Computed values

C$_{8}$H$_{6}$F$_{3}$IO$_{6}$S (P$\bar{1}$) / HSE06 / computed least direct gap: 4.35 eV / computed band gap with spin-orbit coupling: 4.34 eV / computed least direct gap with spin-orbit coupling: 4.36 eV
TiTa$_{2}$ (P4$_{2}$/mnm) / r2SCAN / volume: 17.7 Å³/atom
MgAl$_{6}$O$_{10}$ (Cm) / r2SCAN / formation energy: -3.24 eV/atom
LaPd$_{4}$Si$_{2}$ (P4$_{2}$/mnm) / r2SCAN / nearest neighbours (Pd–Si): 2.47 Å / nearest neighbours (La–Si): 3.09 Å
Ag3RuCl8 (C222) / r2SCAN+rVV10 / plasma frequency: 1.66 eV / rms Fermi velocity: 2.44 ×10⁵ m/s / resistivity times mean free path: 50.2 ×10⁻¹⁶ Ω m² / lowest plasma frequency: 0.40 eV / highest plasma frequency: 2.32 eV / resistivity times mean free path along best axis: 25.7 ×10⁻¹⁶ Ω m²
Zr$_{4}$Ti$_{3}$Co$_{2}$ (C2/m) / r2SCAN / states at the Fermi level per eV per atom of its element (Zr 4d): 0.90 / states at the Fermi level per eV per atom of its element (Ti 3d): 0.84 / states at the Fermi level per eV per atom of its element (Co 3d): 0.52
CaSbO2Cl (Cmcm) / r2SCAN shifted to the HSE06 gap / refractive index at long wavelengths: 2.02 / electronic permittivity: 4.08 / refractive index at 589 nm: 2.07 / birefringence at long wavelengths: 0.107 / birefringence at 589 nm: 0.114 / Abbe number: 28
La8Cu2Al (C2/m) / r2SCAN / nearest neighbours (La–Cu): 2.82 Å / nearest neighbours (La–Al): 3.26 Å
Mn2PdS4 (Fd-3m) / r2SCAN / states at the Fermi level per eV per atom of its element (Mn 3d): 0.27 / states at the Fermi level per eV per atom of its element (Pd 4d): 0.43 / states at the Fermi level per eV per atom of its element (S 3p): 0.28
KSeH (R3m) / r2SCAN+rVV10 shifted to the HSE06 gap / refractive index at 589 nm (across c): 1.83 / refractive index at 589 nm (along c): 1.84
Ti$_{4}$ZnGa$_{3}$ (Fmmm) / r2SCAN / states at the Fermi level per eV per atom of its element (Ti 3d): 1.12 / states at the Fermi level per eV per atom of its element (Zn 3d): 0.018 / states at the Fermi level per eV per atom of its element (Ga 4s): 0.007 / states at the Fermi level per eV per atom of its element (Ga 4p): 0.19
CaMg2NpO6 (R3) / r2SCAN+U / volume: 12.4 Å³/atom
Fe$_{5}$NiIr$_{4}$ (P4/mmm), Ir-193 Moessbauer spectrometry / r2SCAN / mean isomer shift against Ir metal: 0.41 mm/s
IrGa$_{3}$ (P4$_{2}$/mnm) / HSE06 / computed band gap: 0.17 eV
Cs$_{3}$Cd$_{2}$PuCl$_{9}$ (P$\bar{3}$m1) / r2SCAN+rVV10 / volume: 30.9 Å³/atom
Mg$_{2}$MnO$_{4}$ (Cmmm) / r2SCAN+U / distance to the next valence band of its spin: 0.00 eV
SrCuNpS3 (Cmcm) / r2SCAN / volume: 22.8 Å³/atom
HgPtCl$_{5}$ (C2/c) / r2SCAN+rVV10 / electrons per atom (filled shells, Hg 5d): 10 / band centre from the Fermi level (filled shells, Hg 5d): -6.85 eV / electrons per atom (filled shells, Pt 5d): 8.3 / band centre from the Fermi level (filled shells, Pt 5d): -3.70 eV / electrons per atom (filled shells, Cl 3p): 5.4 / band centre from the Fermi level (filled shells, Cl 3p): -3.53 eV
BaAl2Br8 (P2/c) / r2SCAN + SOC / r2SCAN gap with the coupling: 4.88 eV
Zr$_{2}$Nb$_{3}$W (R$\bar{3}$m) / r2SCAN / mean interband ε2 from 800 to 2500 nm: 44
La$_{2}$YMg$_{3}$ (P4/mmm) / r2SCAN / resistivity times mean free path along worst axis: 21.0 ×10⁻¹⁶ Ω m²
SrAg$_{3}$Au$_{9}$ (C2/m) / r2SCAN / interband ε2 (0.5 eV): 94 / interband ε2 (0.75 eV): 76 / interband ε2 (1 eV): 44 / interband ε2 (1.25 eV): 25 / interband ε2 (1.5 eV): 17 / interband ε2 (2 eV): 8.6
rhombohedral La₆RuIrPt₂ (R3, #146) / r2SCAN / reflectance (450 nm): 44 % / reflectance (550 nm): 49 % / reflectance (633 nm): 50 % / reflectance (650 nm): 51 %
RhPt$_{2}$Cu (Cmmm) / r2SCAN / permittivity at 633 nm (ε1): -22 / permittivity at 633 nm (ε2): 21
O3-potassium chromium disulfide / HSE06 / computed least direct gap: 2.88 eV
YAlSi (I41md) / r2SCAN / interband ε2 (3 eV): 14 / interband ε2 (5 eV): 10
Ta6W2Mo (C2/m) / r2SCAN / colour CIELAB (L*): 78 / colour CIELAB (a*): 1 / colour CIELAB (b*): 2 / colour CIELAB (C*): 2
Y$_{2}$Ni$_{6}$Ga (C2/m) / r2SCAN / width of hyperbolic range: 0.00 eV / mean interband ε2 from 800 to 2500 nm: 51
Sr$_{3}$Ir$_{4}$Ge$_{4}$ (I$\bar{4}$3m) / r2SCAN / states at Fermi level with spin-orbit coupling: 0.59 per eV per atom
LaYIn4 (Imm2) / r2SCAN / magnetic moment: 0.08 μB/atom
RbCeCu$_{2}$P$_{2}$ (P$\bar{3}$m1) / r2SCAN / magnetic moment: 0.00 μB/atom
(C10H6)(C8H4N2) (P-1) / r2SCAN+rVV10 / distance to the next valence band: 0.56 eV